First-principles data

Crystal, Symmetry, System, Functional, Remark, Result
Mg2AsCl, "R3m, rhombohedral", +1.5% biaxial strain in the (0001) plane, LAK, -, strain energy 3.430 meV per atom; average in-plane stress (tensile positive) 1.364 GPa
Zr3Sc, "Pm-3m, cubic", +2.25% shear strain between [110] and [001], vdW-DF-cx, doubtful: it includes the strain energy of another functional's geometry, strain energy 1.599 meV per atom
Ruddlesden–Popper Li2SrNb2O7, "Cmcm, orthorhombic", -1.5% biaxial strain in the (001) plane, PET-OMat-S (machine-learned potential), -, strain energy 3.377 meV per atom; average in-plane stress (tensile positive) -3.056 GPa
InGaAsSb, "R3m, rhombohedral", +1% biaxial strain in the (0001) plane, PET-OMat-S (machine-learned potential), -, strain energy 1.969 meV per atom; average in-plane stress (tensile positive) 1.035 GPa
SnZnSi2O6, "C2/c, monoclinic", "+2.25% biaxial strain in the (100) plane, other dimensions held", CHGNet 0.3.0 (machine-learned potential), -, strain energy 5.546 meV per atom; average in-plane stress (tensile positive) 2.667 GPa
HfSnPtSe6, P3m1, "+2% uniaxial strain along [1-100], other dimensions held", PBE+D3(BJ), -, strain energy 3.420 meV per atom; tension-positive uniaxial stress 2.391 GPa
WCr2Si6, C222, +2% biaxial strain in the (001) plane, MACE-MPA-0+D3(BJ) (machine-learned potential), -, strain energy 13.54 meV per atom; average in-plane stress (tensile positive) 8.541 GPa
CSi2N4, "P21/m, monoclinic", +2% uniaxial strain along [010], LDA, -, strain energy 5.559 meV per atom; tension-positive uniaxial stress 9.768 GPa